Computed values

At the r²SCAN-D4//ωB97X-D3(BJ) level, the dissociative (e,2e) reaction of gas-phase Ge(O)H2 leading to atomic H and rearranged Ge(O)H⁺ (remark: not checked against measurements) shows a thermochemical threshold energy at 0 K of 8.68 eV.
According to B2GP-PLYP-D3(BJ)//ωB97X-D3(BJ), the gas-phase ion-pair formation e⁻ + ZrMeF2 → ZrMeF⁺ + F⁻ + e⁻ (remark: not checked against measurements) has a thermochemical threshold energy at 0 K of 10.24 eV.
According to transition-state theory on r²SCAN-D4//PBE0-D3(BJ), the gas-phase reaction BH2(NHtBu) → BH + tBuNH2 (remark: not checked against measurements; the saddle lies below the separated products; the program warned about an electronic state) has a log10 of the high-pressure rate constant in s⁻¹ (200 °C) of -39.5, a log10 of the high-pressure rate constant in s⁻¹ (300 °C) of -29.5 and a log10 of the high-pressure rate constant in s⁻¹ (400 °C) of -22.4.
According to r²SCAN, an In atom (with a share of the trapped electrons; neighbours O at 2.10, 2.15, 2.19 and 2.30 Å; nearest metal In at 2.91 Å; 2.0 Å from the defect) at an O vacancy holding one H (charge -1; as H on metal; the missing O was bonded to 3 In and 1 Ga; nearest metals In at 2.0 Å, Ga at 2.1 Å, In at 2.2 Å, In at 2.4 Å and Ga at 3.2 Å) in a-InGaO (In:Ga = 1:1) (remark: such values missed their lab check, which had only other elements; a learned potential made the glass; it may ionize in a larger cell; metals trap two of the electrons, and in HSE06 such forms are almost never as stable as charge +1) has a quadrupole coupling C_Q of ¹¹⁵In of 180 MHz and a field-gradient asymmetry η of 0.67.
At the r²SCAN+rVV10 level, H2O adsorbed on a bare GaP(110) slab (not dissociated, surface concentration 0.80E14 cm-2) shows a shortest bond from adsorbate O to surface Ga of 2.10 Å and a largest change in O-H bond length on adsorption of 0.020 Å.
At the r²SCAN+rVV10 with PBEsol's Born charges and ε∞ level, anatase TiO2 with 1 Sr for Ti and 1 O vacancy in 12 formula units (lowest arrangement found, stress-free, space group P1, the ideal anatase cell's axes a ≤ b, single domain at 0 K and fixed strain) (remark: this method missed its lab check; the anatase cell is partly reconstructed) shows a mean static permittivity of 35.4, a static permittivity along a of 36.7, a static permittivity along b of 43.0 and a static permittivity along c of 26.3.
At the RPBE//r²SCAN+rVV10 level, initially bare Ge(100), with buckled dimers (p(2×2)), after adsorbing 1.6 HCl per nm² (1.28 nm² cell) (remark: r2SCAN+rVV10 missed its lab check on level shifts) shows a shift of the vacuum level from the unmodified surface (against the potential deep in the slab) of 0.55 eV.
According to ωB97X-D3(BJ), the entrance-channel complex of the gas-phase Ga(CH3)3 + HCOOH → Ga(HCOO)(CH3)2 + CH4 protolysis (in the singlet electronic state) has a H-C distance (bond that the reaction forms) of 2.05 Å and a H-C Mayer bond order (bond that the reaction forms) of 0.10.
At the r²SCAN level, tetragonal (P42/nmc) Hf0.5Zr0.5O2 with Y on 3.12% of the cation sites, Ga on 3.12% of the cation sites and compensating vacancies on 1.56% of the O sites (stress-free, one quasi-random Hf15Zr15YGaO63 cell) (remark: the same calculation in r2SCAN+rVV10 missed its lab check; the tetragonal cell is distorted, and is tetragonal only on average; linear only in small fields) shows a mean static permittivity (at fixed strain) of 41.8, a lowest principal static permittivity (at fixed strain) of 19.4, a middle principal static permittivity (at fixed strain) of 45.1 and a highest principal static permittivity (at fixed strain) of 60.8.
According to r²SCAN+rVV10//rev-vdW-DF2, CH2CCCCH* → CHCCCCH* + H* on Mo(110) (remark: not checked against measurements) has a reaction energy (each species adsorbed separately) of -0.64 eV.
According to HSE06 on r²SCAN+rVV10 geometries, polar orthorhombic (Pca21) Hf0.5Zr0.5O2 with Ti on 6.25% of the cation sites (biaxially strained (+1%) (111) film, single Hf15Zr15Ti2O64 SQS, coherent polarization reversal through the tetragonal structure) has a calculated band gap (at the transition state) of 4.9 eV.
At the CCSD(T)//ωB97X-D3(BJ) level, dissociative electron attachment to gas-phase CF3CF=CHF giving F⁻ + CF3CCHF (parent molecule: (Z)-1,2,3,3,3-pentafluoropropene) (remark: not checked against measurements) shows a thermochemical threshold energy at 0 K of 1.85 eV.
According to ωB97X-D3(BJ), an intermediate of the gas-phase ligand exchange MoO2F2 + AlI3 → MoO2FI + AlFI2 (singlet, with both the old and the new bonds) has an entropy at 298 K and 1 bar relative to the separated reactants of -163.8 J/(mol K) and a total Hirshfeld charge on the first reactant's atoms of -0.09 e.
At the r²SCAN ΔSCF on r²SCAN+rVV10 geometries level, a Hf atom (bonded to 4 O, and to N of the surface) of intact adsorbed Hf(OMe)4 on Si3N4(0001) (β phase, NH2: 6.0 nm⁻², NH: 6.0 nm⁻²) (at a coverage of 0.67/nm²) (remark: not checked against measurements; less sure for a transition metal in a compound) shows a core-level Hf 4f7/2 binding-energy shift (relative to Hf bonded to 4 O in gaseous Hf(OMe)4) of -1.34 eV, an initial-state part of the Hf 4f7/2 shift (relative to Hf bonded to 4 O in gaseous Hf(OMe)4) of -0.41 eV and a final-state (screening) part of the Hf 4f7/2 shift (relative to Hf bonded to 4 O in gaseous Hf(OMe)4) of -0.93 eV.
At the rev-vdW-DF2 with HSE06 band edges level, a chromium interstitial in rutile GeO2 (space group P4_2/mnm) (chemical potentials referenced to the elemental phases) (remark: a lower state may be missing; an unsure finite-size correction; not checked against measurements) shows a formation energy with Fermi level in mid gap of 0.55 eV and a most stable charge with Fermi level in mid gap of 3 e.
At the HSE06 on r²SCAN geometries level, a Zn atom (bonded to 4 O; to 5 O without the defect; 2.92 Å from the defect) at interstitial H (charge -1; as H on metal; nearest metals Ga at 1.6 Å, Ga at 2.4 Å, Zn at 2.4 Å, Ga at 2.8 Å and Zn at 2.9 Å) in a-In–Ga–Zn–O with cation ratio In:Ga:Zn = 1:3:2 (remark: such values missed their lab check; a learned potential made the glass; usually not the lowest form at this charge; includes a lasting rearrangement of the glass) shows a quadrupole coupling C_Q of ⁶⁷Zn of 31.5 MHz.
At the r²SCAN level, an O atom (bonded to 2 In, 1 Ga and 1 Zn; 3.91 Å from the defect) at interstitial H (charge -1; as a hydroxyl; nearest metals Ga at 2.5 Å, In at 2.6 Å, Zn at 2.8 Å, Zn at 2.9 Å and In at 3.1 Å) in amorphous InGaZnO4 (remark: not checked against measurements; a learned potential made the glass; it may ionize in a larger cell; metals trap two of the electrons, and in HSE06 such forms are almost never as stable as charge +1; without the cell's charged background, about 0.2 eV higher per unit of positive charge; with the core hole its sign may differ) shows an initial-state O 1s binding-energy shift (relative to its element's mean in the defect-free film) of 0.60 eV and an initial-state O 1s binding-energy shift (relative to the same atom without the defect) of 0.01 eV.
According to harmonic transition-state theory on rev-vdW-DF2, the elementary step Al(N(CH3)2)2Cl* → Al(N(CH3)2)2* + Cl* over the Al–Ir-terminated (110) surface of IrAl (remark: this method missed its lab check on barriers) has a log10 of the forward rate constant in s⁻¹ (200 °C) of 6.3, a log10 of the forward rate constant in s⁻¹ (300 °C) of 7.5, a log10 of the forward rate constant in s⁻¹ (400 °C) of 8.4, a log10 of the backward rate constant in s⁻¹ (300 °C, per site at unit coverages) of 8.8 and a log10 of the reaction probability per collision from the gas (300 °C) of 0.0.
According to ωB97M-V/SMD//B3LYP-D4, Ge-Si bond oxidation in an aqueous medium with ClO⁻ as the oxidant (SiGe represented by a GeH2(SiH3)-SiH3 cluster) (extra explicit H2O: 3, etchant: 1 mol/L, path: alternative to lowest found, mechanism: multistep oxidation) (remark: this method missed its lab check; ωB97M-V's barriers for Ge and SiGe are far above those from measured etch rates) has a Gibbs energy barrier at 25 °C (largest rise from the reactants or any minimum reached first) of 59.5 kJ/mol.
At the HSE06 on r²SCAN geometries level, F-43m 3C-SiC with 1.56% Bi occupancy of the C site (7.6×10²⁰ cm⁻³) (periodic charge-neutral doping, pristine r2SCAN lattice constants, SOC not included) (remark: not checked against measurements) shows a dopant scattering potential for electrons (rms matrix element times cell volume, between states 1.44 Å⁻¹ apart and 0.00 eV from the band edge) of 200 eV Å³.
According to r²SCAN, a Ga atom (neighbours O at 1.81, 1.84, 1.85 and 1.86 Å; nearest metal Ga at 3.05 Å; 4.64 Å from the defect) at an O vacancy (charge +1; the missing O was bonded to 2 Ga and 1 Zn; nearest metals Zn at 1.5 Å, Ga at 1.8 Å, Ga at 3.0 Å, Ga at 3.1 Å and Ga at 3.3 Å) in amorphous Ga-Zn oxide (Ga:Zn = 1:1) (remark: not checked against measurements; a learned potential made the glass; this method's Ga and In couplings were 30 to 70% too small in two measured radicals; the isotropic part lacks core polarization; this form is never the stable one in HSE06) has an isotropic ⁶⁹Ga hyperfine coupling of 25.6 MHz, a principal ⁶⁹Ga hyperfine value (smallest in size) of 24.2 MHz, a principal ⁶⁹Ga hyperfine value (middle in size) of 24.6 MHz and a principal ⁶⁹Ga hyperfine value (largest in size) of 28.1 MHz.
According to rev-vdW-DF2, SnCl4 adsorbed on bare Cu(111) (coverage 1.14 per nm², reacted: split into SnCl2 (on Cu) and 2 × Cl (on Cu), 2 Sn-Cl bonds opened) (remark: the same calculation in r2SCAN+rVV10 missed its lab check) has a reactive adsorption energy from the gas (negative if exothermic) of -3.21 eV.
According to r²SCAN ΔSCF on r²SCAN+rVV10 geometries, a surface Ni atom (bonded to 4 Si, and to S of the adsorbate; 0.2 Å above the adsorbate-free surface's top heavy atom; one of 2 alike) beside intact adsorbed H2S on bare NiSi(010), in the setting Pnma, whose b is the shortest axis (coverage 0.89 per nm²) (remark: its lab check passed, but had no case like this; the thin slab distorts; the surface is metastable, as it has a lower form; at best metastable, as a reacted form is lower; a bond of the surface opens) has a core-level Ni 2p3/2 binding-energy shift (relative to the substrate's own line) of -0.78 eV, an initial-state part of the Ni 2p3/2 shift (relative to the substrate's own line) of -0.76 eV and a final-state (screening) part of the Ni 2p3/2 shift (relative to the substrate's own line) of -0.02 eV.
According to PBEsol on r²SCAN geometries, an extra La atom in amorphous La2O3 (charge +3, mean over cells) (remark: not checked against measurements; a learned potential made the glass; a saddle is unconfirmed; may be too low, as a lower state was found; a lower path may be missing) has a barrier to migrate 10 Å from its lowest site of 5.36 eV.
According to ωB97M-V//ωB97X-D3(BJ), gaseous Rh(SiH3)(CO) (name: carbonyl(silyl)rhodium) has a ground-state spin multiplicity of 1.
At the ωB97M-V with measured sublimation enthalpies and rev-vdW-DF2's formation energy of the solid level, the reaction 1/2 [RuF5]2(g) + 3/4 Si3H8(g) → RuSi(s) + 5/4 SiF4(g) + 3 H2(g) (remark: this method missed its lab check) shows a reaction enthalpy at 298 K of -13.14 eV.
According to transition-state theory on r²SCAN+rVV10, Mo(CO)6 adsorbed on a full inhibitor layer of methanesulfonic acid (bound by MeSO3H + OH* → CH3SO3* + H2O; 3.4 per nm²) on amorphous SiO2 with 4.1 OH per nm² (1.45 nm² cell) (remark: not checked against measurements; one patch of a glass that a learned potential made; the slab has a lower form; with estimated vibrations) has a Arrhenius activation energy of molecular desorption (250 °C) of 0.51 eV, a log10 of the prefactor of molecular desorption in s⁻¹ (250 °C) of 16.4, a log10 of the rate constant of molecular desorption in s⁻¹ (150 °C) of 10.3, a log10 of the rate constant of molecular desorption in s⁻¹ (250 °C) of 11.5 and a log10 of the rate constant of molecular desorption in s⁻¹ (350 °C) of 12.3.
According to scalar-relativistic MP2, the sulfur–cobalt neutral-atom pair in isolation (most stable electronic state found, E = 0 for the dissociated atoms) (remark: not checked against measurements; far from CCSD(T), as second order isn't enough) has an interaction energy (1.2 Å apart) of 18.12 eV.
At the ωB97M-V//ωB97X-D3(BJ) level, the product complex of the gas-phase reaction Ru(C6H6)(chd) + Si(O)(OSiH3)3 → Ru(cyclo[CH2CHCHCHCHCH])(C6H6) + Si(OH)(OSiH3)3 (doublet; second reactant: a molecular model of a non-bridging oxygen, which is an Si-O radical; surface modeled: silica; chd: 1,3-cyclohexadiene) (remark: not checked against measurements) shows an enthalpy at 298 K relative to the separated reactants of -201.7 kJ/mol.
At the harmonic transition-state theory on rev-vdW-DF2 level, SiHCl3* → SiHCl2* + Cl* on Rh(111) (remark: this method missed its lab check on barriers; it probably has a faster way to split) shows a log10 of the forward rate constant in s⁻¹ (200 °C) of 9.1, a log10 of the forward rate constant in s⁻¹ (300 °C) of 9.6, a log10 of the forward rate constant in s⁻¹ (400 °C) of 10.0, a log10 of the backward rate constant in s⁻¹ (300 °C, per site at unit coverages) of -4.7 and a log10 of the reaction probability per collision from the gas (300 °C) of -1.8.
At the rev-vdW-DF2 level, TaHBr4 adsorbate on Al3Ta(110), Al-terminated shows a net Bader charge on the adsorbate of -2.08 e, a work function change on adsorption (one adsorbate per 1.4 nm²) of 0.95 eV and a highest harmonic wavenumber of the adsorbate of 1519 cm-1.
At the r²SCAN+rVV10 level, polar orthorhombic (Pca21) HfO2 with Mg on 3.12% of the cation sites and compensating vacancies on 1.56% of the O sites (film orientation (001), biaxial strain +2%, alloy model: one Hf31MgO63 SQS, domain state: single, tensor axes: 1 = long axis, 3 = P direction from the fluorite reference) (remark: not checked against measurements) shows an elastic constant C44 of 86 GPa, an elastic constant C55 of 70 GPa and an elastic constant C66 of 108 GPa.